Computed values

1. aqueous Si(CH₂SiH₃)₂F-CH₂SiH₃ + H2O reaction (Si–C cleavage, cluster model of SiC or SiCO), associative pathway in pure water, 3 extra explicit H2O: ωB97M-V/SMD//B3LYP-D4 (remark: this method missed its lab check) reactant-complex free energy at 25 °C, referenced to the free reactants 22.4 kJ/mol, ΔG of TS1 for Si-O bond formation at 25 °C with respect to the separate reactants 114.7 kJ/mol, free energy of intermediate 1 (adduct) at 25 °C with respect to the separated reactants 107.8 kJ/mol, ΔG of the second intermediate vs. separated reactants (adduct, 25 °C) 111.5 kJ/mol, Gibbs energy of the third transition state relative to the separated reactants (Si-C breaks and 2 H transfers, 25 °C) 181.5 kJ/mol, G_rel of the product complex (25 °C, reference: infinitely separated reactants) -69.2 kJ/mol
2. α-cristobalite SiO2(101) with 4.9 single silanols per nm², O atom (in C4H12NOSi; bonded to H and Si; accepting an H bond from O, donating an H bond to O) of the adsorbed product of the step O-SiH2(NEt2)* + N2O → O-SiH(NEt2)(OH)* + N2 (earlier: SiH2(NEt2)2 binds at O-H and loses NEt2 as HNEt2), coverage 0.61 per nm²: PBEsol ΔSCF on r2SCAN+rVV10 geometries (remark: not checked against measurements; the product may have lower forms) O 1s core-level shift (CLS) from the line of O bound to N in gas-phase N₂O -3.62 eV